DFT results

## B1 gallium phosphide, (001) surface, film thickness 10.2 Å
rSCAN results
remark: doubtful: it includes the strain energy of another functional's geometry
surface energy per unit area: 0.40 J m-2
lab value: GaP (F-43m): surface energy 2 J/m² (single crystal, (111) face, indentation bend fracture)

## AgZnInSe3 (space group Cm), (010) surface, 4.1 Å film
optB88-vdW results
remark: doubtful: it includes the strain energy of another functional's geometry
surface energy per unit area: 0.38 J m-2

## tetragonal HfCuGe$_2$ (space group P4/nmm), (100) surface, film thickness 3.8 Å
vdW-DF3-opt1 results
remark: doubtful: it includes the strain energy of another functional's geometry
surface energy per unit area: 1.58 J m-2

## rhombohedral Fe$_2$Co$_2$Ge (space group R$\bar{3}$m), (0001) surface, film thickness 12.4 Å
PBEsol results
surface energy per unit area: 2.58 J m-2

## monoclinic CsCaMnCl$_6$ (space group C2), (100) surface, film thickness 3.5 Å
PET-OMat-S (machine-learned potential) results
surface energy per unit area: 0.12 J m-2

## Sc6Ru5Ag (space group Immm), (001) surface, 6.7 Å film
SevenNet-0 (machine-learned potential) results
surface energy per unit area: 1.58 J m-2

## In4GaAs2Sb3 (space group I-4m2), (100) surface, 8.9 Å film
vdW-DF2 results
remark: doubtful: it includes the strain energy of another functional's geometry
surface energy per unit area: 0.35 J m-2

## tetragonal B$_5$N$_4$P (space group I$\bar{4}$), (100) surface, film thickness 9.0 Å
r2SCAN+D4 results
surface energy per unit area: 3.30 J m-2